First-principles data

1. TbIG (terbium iron garnet): DFT-PBE formation energy -2.2 eV/atom
2. Ru₂Si₂U (space group No. 139): revTPSS formation energy -0.7 eV/atom
3. 1T-zirconium disulfide: PET-OMATPES (a learned potential that was trained on r2SCAN), at its own relaxed structure and not DFT's formation energy -1.8 eV/atom; vs experimental value: formation enthalpy = -577.4 kJ/mol (hexagonal, 298 K)
4. franklinite (zinc ferrite): r2SCAN+rVV10 formation energy -1.7 eV/atom; vs experimental value: formation enthalpy = -1179.1 kJ/mol (cubic, 298 K)
5. thallium gallium telluride (space group No. 140): r2SCAN, corrected for spin-orbit coupling formation energy -0.4 eV/atom
6. NaCaB5O6(OH)6·5H2O (space group P-1): PBE0 formation energy -1.7 eV/atom
7. O₆RbTe₂Y (space group No. 62): r2SCAN+D3 formation energy -2.1 eV/atom
8. ordered In₀.₅Al₀.₅P (space group No. 122): MS2 formation energy -0.5 eV/atom
9. B2 NiAl (space group Pm-3m): revPBE formation energy -0.6 eV/atom; vs experimental value: formation enthalpy = -118 kJ/mol (β′, 298 K)
10. disodium octaborate (space group No. 14): MS2 formation energy -2.4 eV/atom; vs experimental value: formation enthalpy = -1413.2 kcal/mol, or -2.6645 eV/atom (298 K)
11. perovskite KNiF3 (space group Pm-3m): LAK formation energy -2.9 eV/atom
12. paraelectric antimony sulfoiodide: r2SCAN+rVV10 formation energy -0.4 eV/atom; vs experimental value: SbSI (phase not stated): formation enthalpy = -25.4 kcal/mol (vapour pressure measurement)
13. Magnéli phase O₂₉W₁₀: r2SCAN+U formation energy -2.2 eV/atom; vs experimental value: formation enthalpy = -16200 kJ/mol for W20O58 (monoclinic)
14. cubic Laves phase HfV₂: SCAN formation energy 0.0 eV/atom
15. α-IrV: PET-OMATPES (a learned potential that was trained on r2SCAN), at its own relaxed structure and not DFT's formation energy -0.6 eV/atom
16. calcium metaniobate (space group No. 60): vdW-DF3-opt2 formation energy -3.1 eV/atom; vs experimental value: formation enthalpy = -2675.2 kJ/mol (298 K)